First-principles data

Compound & Symmetry & Functional & Electron effective mass [m_e] \\
\hline
Na₂TlPO₄ & I4̄2m & HLE16 & 0.87 \\
Ga₄AlSb₅ & I4̄m2 & TASK & 0.06 \\